HSE06 gives P21/c ZrO2 with 9.38% of the cations replaced by Be, charge-balanced by O vacancies at 4.69% site concentration (zero external stress, random alloy modelled by one Zr29Be3O61 SQS) (remark: not checked against measurements) a shortest axis of the pseudocubic unit cell of 5.151 Å, an intermediate pseudocubic lattice parameter of 5.172 Å and a largest pseudocubic lattice parameter of 5.322 Å.

PBEsol gives P21/c ZrO2 with 6.25% of the cations replaced by Ba, charge-balanced by O vacancies at 3.12% site concentration (in-plane cell vectors of the polar phase's (001) plane scaled by +2% biaxial strain, own orientation of lowest energy, one special quasi-random Zr30Ba2O62 cell) (remark: not checked against measurements) a shortest axis of the pseudocubic unit cell of 5.150 Å, an intermediate pseudocubic lattice parameter of 5.167 Å and a largest pseudocubic lattice parameter of 5.405 Å.

LDA predicts that monoclinic (P21/c) Hf0.5Zr0.5O2 with Ga on 12.5% of the cation sites and compensating vacancies on 3.12% of the O sites (clamped to the polar phase's (001) plane at +2% biaxial strain, in its own lowest orientation, one quasi-random Hf14Zr14Ga4O62 cell) (remark: not checked against measurements) has a shortest axis of the pseudocubic unit cell of 5.055 Å, an intermediate pseudocubic lattice parameter of 5.074 Å and a largest pseudocubic lattice parameter of 5.296 Å.

r²SCAN gives P21/c-ZrO2 (film constrained in plane to the (111) net of the polar phase, biaxially strained by 0%, in its own energetically favored orientation) (remark: not checked against measurements; the monoclinic phase is strongly distorted) a shortest axis of the pseudocubic unit cell of 5.105 Å, an intermediate pseudocubic lattice parameter of 5.205 Å and a largest pseudocubic lattice parameter of 5.430 Å.

r²SCAN+rVV10 gives tetragonal (P42/nmc) HfO2 with Lu on 3.12% of the cation sites and Nb on 3.12% of the cation sites (stress-free, one quasi-random Hf30LuNbO64 cell) (remark: not checked against measurements) a shortest axis of the pseudocubic unit cell of 5.049 Å, an intermediate pseudocubic lattice parameter of 5.053 Å and a largest pseudocubic lattice parameter of 5.180 Å.

r²SCAN predicts that antipolar Pbca-ZrO2 with 3.12% of the host cations replaced by strontium and 1.56% of the oxygen sites left vacant to compensate (in-plane cell vectors of the polar phase's (001) plane scaled by 0% biaxial strain, own orientation of lowest energy, one special quasi-random Zr31SrO63 cell) (remark: not checked against measurements) has a shortest axis of the pseudocubic unit cell of 5.078 Å, an intermediate pseudocubic lattice parameter of 5.114 Å and a largest pseudocubic lattice parameter of 5.297 Å.

PBEsol gives the antipolar Pbca polymorph of ZrO2 co-substituted with lanthanum (12.5% of metal sites) and cerium (6.25% of metal sites) and compensated by oxygen vacancies (3.12% of oxygen sites) (zero external stress, random alloy modelled by one Zr26La4Ce2O62 SQS) (remark: not checked against measurements; the antipolar phase is strongly distorted) a shortest axis of the pseudocubic unit cell of 5.155 Å, an intermediate pseudocubic lattice parameter of 5.181 Å and a largest pseudocubic lattice parameter of 5.270 Å.

r²SCAN gives Hf0.5Zr0.5O2 (polar orthorhombic Pca2₁) doped with Ca on 3.12% of the cation sublattice and charge-balanced by vacancies on 1.56% of O sites (in-plane cell vectors of the polar phase's (111) plane scaled by +3% biaxial strain, own orientation of lowest energy, one special quasi-random Zr16Hf15CaO63 cell) (remark: not checked against measurements) a shortest axis of the pseudocubic unit cell of 5.123 Å, an intermediate pseudocubic lattice parameter of 5.141 Å and a largest pseudocubic lattice parameter of 5.336 Å.

r²SCAN predicts that P21/c HfO2 with 12.5% of the cations replaced by Gd and 12.5% by Ta (zero external stress, random alloy modelled by one Hf24Gd4Ta4O64 SQS) (remark: not checked against measurements) has a shortest axis of the pseudocubic unit cell of 5.140 Å, an intermediate pseudocubic lattice parameter of 5.222 Å and a largest pseudocubic lattice parameter of 5.314 Å.

PBEsol predicts that antipolar Pbca-ZrO2 with 3.12% of the host cations replaced by magnesium and 1.56% of the oxygen sites left vacant to compensate (in-plane cell vectors of the polar phase's (111) plane scaled by +2% biaxial strain, own orientation of lowest energy, one special quasi-random Zr31MgO63 cell) (remark: not checked against measurements) has a shortest axis of the pseudocubic unit cell of 5.077 Å, an intermediate pseudocubic lattice parameter of 5.114 Å and a largest pseudocubic lattice parameter of 5.295 Å.

r²SCAN gives antipolar orthorhombic (Pbca) Hf0.5Zr0.5O2 with Ce on 6.25% of the cation sites (stress-free, one quasi-random Hf15Zr15Ce2O64 cell) a shortest axis of the pseudocubic unit cell of 5.056 Å, an intermediate pseudocubic lattice parameter of 5.107 Å and a largest pseudocubic lattice parameter of 5.267 Å.

HSE06 predicts that tetragonal P42/nmc Hf0.5Zr0.5O2 with Ga substituting 12.5% of the cation sites and charge-compensating vacancies on 3.12% of the O sites (zero external stress, random alloy modelled by one Hf14Zr14Ga4O62 SQS) (remark: not checked against measurements; the tetragonal cell is distorted, and is tetragonal only on average) has a shortest axis of the pseudocubic unit cell of 5.050 Å, an intermediate pseudocubic lattice parameter of 5.076 Å and a largest pseudocubic lattice parameter of 5.157 Å.